Computed values

crystal & symmetry & case & functional & result \\
\hline
SnGeSiS6 & P-1 & - & r²SCAN+rVV10 & volume 23.1 Å³ per atom \\
Mg2Sb2O7 & Fd-3m & NSP calculation & r²SCAN & density 5.26 g/cm³; cohesive energy 4.58 eV/atom \\
Ti3C2 & C2/m & - & r²SCAN & formation energy -0.90 eV per atom \\
K3CaY3Te7 & P3m1 & - & HSE06 & theoretical band gap 1.12 eV \\